Crystal	Symmetry	Case	Functional	Remark	Lowest principal value of the elastic dipole difference, saddle point minus orientation-averaged ground state (positive = expansive) [eV]	ΔP2 (ΔP1 ≤ ΔP2 ≤ ΔP3), principal values of the saddle-point elastic dipole minus the orientation-averaged ground-state dipole, positive = expansive [eV]	ΔP_max, largest principal elastic dipole of the transition state after subtracting the orientation-averaged ground-state dipole (positive for dilatation of the crystal) [eV]
alpha-Al2O3	-	migration of the C(O)–V(O) pair, path: the lowest for long-range travel, charge -2	DFT-PBEsol	a rival form or path lies close; not checked against measurements	-0.4	7.1	9.1
zincblende GaAs	-	Zn(i) diffusion, path: the lowest for long-range travel, charge +2	DFT-HSE06	the same calculation in r2SCAN missed its lab check	-1.3	0.5	0.5
hcp Ru	-	C(i) diffusion, path: the lowest for long-range travel along one line	DFT-r2SCAN	a rival form or path lies close; the same calculation in PBEsol missed its lab check	-9.7	10.5	10.5
bixbyite In2O3	Ia-3	Ar(i) diffusion, path: the lowest for long-range travel, charge 0	DFT-r2SCAN	not checked against measurements	-9.8	5.6	8.2
monoclinic ZrO2	-	La(i) diffusion, path: the lowest for long-range travel along one line, charge +3	DFT-HSE06	a rival form or path lies close; not checked against measurements	-13.5	-9.8	2.2
W	Im-3m	He migration by the interstitial mechanism, path: the lowest for long-range travel	DFT-PBEsol	this method missed its lab check	-1.3	1.3	1.6
fcc Rh	-	He(i) diffusion, path: the lowest for long-range travel	RPBE	the same calculation in PBEsol missed its lab check	-3.3	0.9	7.1
fcc Ir	-	C(i) diffusion, path: the lowest for long-range travel	DFT-r2SCAN	the same calculation in PBEsol missed its lab check	-7.0	13.1	13.1
hcp Ti	-	migration of the Al(Ti)–V(Ti) pair, path: the lowest for long-range travel within one plane	DFT-PBEsol	a rival form or path lies close; this method missed its lab check	-5.3	-1.2	8.7
wurtzite AlN	P63mc	S migration by the vacancy mechanism, path: the lowest for long-range travel within one plane, on N's site, paired with a vacancy of N, charge +2	DFT-r2SCAN	the pair may not be bound; a rival form or path lies close; a doubtful electronic state; not checked against measurements	-5.7	2.5	12.9
cubic Mg1 O1	Fm-3m	migration of the F(O)–V(O) pair, path: the lowest for long-range travel, charge +1	DFT-HSE06	a rival form or path lies close; not checked against measurements	6.9	10.0	15.6
4H-SiC	P63mc	Pt(i) diffusion, path: the lowest for long-range travel within one plane, charge +2	DFT-r2SCAN	a rival form or path lies close; not checked against measurements	-12.6	3.2	8.5
cubic Cu	Fm-3m	V(Cu) migration, path: a nearest-neighbour hop	RPBE	the same calculation in PBEsol missed its lab check	-0.6	0.0	4.9
wurtzite GaN	P63mc	Ru(i) diffusion, path: the lowest for long-range travel within one plane, charge +2	DFT-r2SCAN	a change of spin could lower the barrier; not checked against measurements	2.5	9.3	18.0
sinoite (Si2N2O)	-	Ti(i) diffusion, path: the lowest for long-range travel along one line, charge +2	DFT-r2SCAN	a rival form or path lies close; the supercell may bias an open shell's anisotropy; not checked against measurements	2.1	3.0	11.4
diamond-cubic Ge	Fd-3m	Zn migration by the interstitial mechanism, path: the lowest for long-range travel, charge +2	DFT-r2SCAN	this method missed its lab check	1.0	2.2	2.2
C	Fd-3m	Fe migration by the interstitial mechanism, path: the lowest for long-range travel, charge +1	DFT-PBEsol	the same calculation in r2SCAN missed its lab check	-8.8	8.4	12.5
delta-TiN	-	B(i) diffusion, path: the lowest for long-range travel	DFT-r2SCAN	a rival form or path lies close; not checked against measurements	-2.8	-2.7	16.1
low quartz (SiO2)	-	S(i) diffusion, path: the lowest for long-range travel along one line, charge 0	DFT-PBEsol	a rival form or path lies close; not checked against measurements	-4.2	-2.0	0.6
HfZrO4	Pc	Ag migration by the interstitial mechanism, an ordered alloy, path: the lowest for long-range travel along one line, charge +1	DFT-r2SCAN	a rival form or path lies close; not checked against measurements	-11.7	3.9	20.5
monoclinic HfO2	P21/c	Fe(i) diffusion, path: the lowest for long-range travel within one plane, charge 0	DFT-PBEsol	the supercell may bias an open shell's anisotropy; not checked against measurements	-0.8	16.5	19.4
MnP-type NiSi	-	migration of the Ge(Ni)–V(Ni) pair, path: the lowest for long-range travel along one line	DFT-r2SCAN	a rival form or path lies close; not checked against measurements	2.0	8.6	13.9
diamond cubic Si	Fd-3m	As migration by the vacancy mechanism, path: the lowest for long-range travel, on Si's site, paired with a vacancy of Si, charge -1	DFT-HSE06	a change of spin could lower the barrier; the same calculation in r2SCAN missed its lab check	-15.0	-5.8	0.6
hexagonal La2O3	P-3m1	Hf migration by the vacancy mechanism, path: the lowest for long-range travel within one plane, on La's site, paired with a vacancy of La, charge -2	DFT-PBEsol	a rival form or path lies close; not checked against measurements	5.8	8.6	24.4
beta-Si3N4	-	migration of the P(N)–V(N) pair, path: the lowest for long-range travel along one line, charge +1	DFT-r2SCAN	a rival form or path lies close; not checked against measurements	-7.6	3.7	13.2
rutile GeO2	P42/mnm	H migration by the interstitial mechanism, path: the lowest for long-range travel along one line, charge +1	DFT-r2SCAN	not checked against measurements	-3.8	-0.8	2.7
rhombohedral LaAlO3	R-3c	H migration by the interstitial mechanism, path: the lowest for long-range travel within one plane, charge -1	DFT-PBEsol	rough, as the host's stress is far from linear; a rival form or path lies close; not checked against measurements	-4.3	4.7	19.0
cubic Ca1 F2	Fm-3m	Na(i) diffusion, path: the lowest for long-range travel, charge +1	DFT-HSE06	not checked against measurements	2.7	3.9	10.4
zincblende GaP	-	Cu(i) diffusion, path: the lowest for long-range travel, charge +1	DFT-PBEsol	not checked against measurements	-0.8	-0.3	0.0
cubic Co	Fm-3m	V(Co) migration, path: a nearest-neighbour hop	RPBE	this method missed its lab check	-1.4	0.4	6.6
zincblende Si0.5Ge0.5	-	Zr(i) diffusion, an ordered alloy, path: the lowest for long-range travel, charge +1	DFT-PBEsol	a change of spin could lower the barrier; not checked against measurements	-2.1	7.7	9.7
C54-TiSi2	-	B(i) diffusion, path: the lowest for long-range travel along one line	RPBE	not checked against measurements	-0.7	4.2	7.7